NbTi2CN2 (Imm2) was studied in PET-OMAD-S (machine-learned potential) (remark: without LO-TO splitting), where its top zone-centre optical mode equals 684 cm-1.
In4PtIrSr2 (Amm2) (in the Sr2CoIrIn4 lattice) was studied in GGA-PBEsol (remark: without LO-TO splitting), where its top zone-centre optical mode equals 165 cm-1.